DFT results

CdAlPd2 (space group Fm-3m); rSCAN (remark: doubtful: it includes the strain energy of another functional's geometry); formation energy from the elements -0.61 eV/atom
Ti2Sb (space group P63/mmc); r2SCAN-L (remark: doubtful: it includes the strain energy of another functional's geometry); formation energy from the elements -0.35 eV/atom
ordered Hf₁.₅Ti₁.₅Al (space group P2₁/m), superlattice with 2/2 periodicity; MACE-MPA-0 (machine-learned potential); formation energy from the elements -0.21 eV/atom
Mg₂ZrTiO₆ (space group R3), superlattice with 2/2 periodicity; HSE06; formation energy from the elements -3.19 eV/atom
TiIr (space group P4/mmm); vdW-DF3-opt1; formation energy from the elements -0.87 eV/atom
ordered Mo₀.₅W₀.₅Al₅ (space group P312), superlattice with 1/1 periodicity; PET-OMat-S (machine-learned potential); formation energy from the elements -0.19 eV/atom
Mg₂Cd₂Hg₂S₄TeSe (space group Cm), superlattice with 2/2 periodicity; HSE06; formation energy from the elements -0.77 eV/atom
AgIn₃SbAsSe₂ (space group Pm), superlattice with 2/2 periodicity; SOGGA; formation energy from the elements -0.18 eV/atom